{"compound": "wurtzite AlN with Ti on 2.08% of the cation sites and C on 2.08% of the anion sites", "system": "stress-free, one quasi-random Al47TiCN47 cell, uniform polarization reversal through the layered hexagonal structure", "method": "r2SCAN+rVV10", "transition-state cell volume normalised by the number of cation sites [Å^3]": 19.72, "(c/a)_TS": 1.306, "calculated E_g (at the transition state) [eV]": 2.55}